Within DFT (r2SCAN), BeCN2 [I-4m2] is found to have an electron effective mass of 0.75 electron masses. Within DFT (r2SCAN), Ag4LiNa3F8 [C2/m] is found to have an electron effective mass of 0.64 electron masses. Within DFT (r2SCAN), TiAlY3S7 [P63] is found to have an electron effective mass of 1.00 electron masses. C15H12Cl2N2O2 [P-1] was studied in r2SCAN+rVV10, where its electron effective mass equals 30.00 electron masses. VPb3Cl8 [C222] was studied in r2SCAN+U+rVV10, where its electron effective mass equals 0.48 electron masses. Within r2SCAN+U, FeTiF6 [P-1] is found to have an electron effective mass of 33.00 electron masses. Within r2SCAN+rVV10, Mg3AcP3 [R-3] is found to have an electron effective mass of 0.53 electron masses. Within r2SCAN+rVV10, AgRb2BrCl6 [I4/mmm] is found to have an electron effective mass of 0.29 electron masses.